Calculated properties

Q: What does a tunnelling model on HSE06 with spin–orbit coupling give for sample 1 of Si0.5Ge0.5 contacted by amorphous Ti0.50(Si,Ge)0.50 with the Si atom at site 1 of plane 4 (adjacent to 2 Ge and 2 Si) replaced by Ga?
A: The log10(ρc [Ω·cm²]) is -9.31.